DFT results

Formula	Symmetry	observed	Theory	Remark	Formation energy [eV per atom]
CaLu2SnO6	No. 146	-	r2SCAN meta-GGA	-	-3.1
Mg4Cu2SnGe	No. 187	-	optB88-vdW	doubtful: it includes the strain energy of another functional's geometry	0.0
Mg5HgS2Se2Te2	No. 1	-	DFT-LDA	-	-1.0
Nb2MoRh	No. 225	-	PET-OMAD-S (machine-learned potential)	-	-0.2
Rh3Co	No. 221	-	optB86b-vdW	-	0.1
MgMo2Si2	No. 127	-	HSE06 hybrid DFT	-	-0.4
TaNiAs	P63/mmc	-	DFT (PBEsol)	-	-0.3
TaV2Mo5	No. 139	-	DFT (PBEsol)	-	-0.1
ScPt2Cd	No. 119	-	AM05	-	-0.8
TaRuIrAl	Pmmm	-	LAK	-	-0.8
Ga3Al3P4Bi2	No. 25	-	rSCAN	doubtful: it includes the strain energy of another functional's geometry	-0.4
Sr2CaZn3	P4/mmm	-	SevenNet-0 (machine-learned potential)	-	-0.2
Cs2KLa3TeSe5	No. 8	-	PET-MAD-S 1.6 (machine-learned potential)	-	-2.1
In3B2AsSb4	No. 160	-	DFT (PBEsol)	-	0.3
MgHfZn2	No. 225	-	HSE06 hybrid DFT	-	-0.1
Zn2Cd3S3Te2	No. 5	-	PBEsol+D3(BJ)	doubtful: it includes the strain energy of another functional's geometry	-0.5
ZrFe3Co2	No. 44	-	r2SCAN+rVV10	-	-0.2
VMoN	Imma	-	r2SCAN meta-GGA	-	-0.7
CdZn4Se2Te3	No. 160	-	r2SCAN+D3(BJ)	-	-0.6
CsLi2AsBr6	No. 148	-	PET-MAD-S 1.6 (machine-learned potential)	-	-1.4
ScIn2N3	No. 44	-	DFT (PBEsol)	-	-0.6
In4Al2PN5	No. 156	-	PET-MAD-S 1.6 (machine-learned potential)	-	-0.4
ZrNbGe2Sb2	No. 99	-	rev-vdW-DF2	-	-0.5
Ag3PO4	No. 164	Ag3PO4 (P-43n): formation enthalpy -988.31 kJ/mol	DFT-LDA	doubtful: it includes the strain energy of another functional's geometry	-1.3
RuAl5	I4/mcm	-	WC	doubtful: it includes the strain energy of another functional's geometry	-0.3
BaCaO2	No. 194	-	MACE-MPA-0+D3(BJ) (machine-learned potential)	-	-2.9
Ta3Ni	No. 223	-	MACE-MPA-0 (machine-learned potential)	-	-0.1
NaO8	No. 22	-	HSE06 hybrid DFT	doubtful: it relaxed to a cell whose proportions differ from the given one's by over 8%	0.1
Zn2HfSnO6	No. 146	-	WC	-	-2.1
Cs4Na2AsP	P-6m2	-	r2SCAN meta-GGA	-	-0.4
AuRhS2	R-3m	-	DFT (PBEsol)	-	-0.4
K2InGaH4	Amm2	-	rSCAN	-	-0.3